DFT results

According to r2SCAN+rVV10, C<sub>14</sub>H<sub>24</sub>Br<sub>3</sub>CoN<sub>4</sub> [P-1, no. 2] has a modulus of elasticity in shear of 8.4 GPa, a modulus of elasticity of 21.5 GPa, a Poisson's coefficient ν of 0.28, a calculated density of 2.11 g cm⁻³, an inverse volume compressibility of 13.9 GPa and a universal elastic anisotropy (A<sub>U</sub>) of 2.3. At the r2SCAN level, CaSrO<sub>2</sub> [P4/mmm, no. 123] shows a non-SOC r2SCAN band gap of 3.86 eV. At the r2SCAN level, EuFr<sub>2</sub>F<sub>4</sub> [I4/mmm, no. 139] shows a heat of formation of -3.33 eV atom⁻¹. According to HSE06, SnAg<sub>2</sub>BaSe<sub>2</sub>S<sub>2</sub> [C2, no. 5] has a calculated electronic band gap of 1.07 eV.